We ran MACE-MPA-0 (machine-learned potential) on Nb1 Se5 Ta1 (space group Cm, No. 8) (+3% [001] uniaxial strain) and found that its volume per atom is 34.8 Å³ per atom.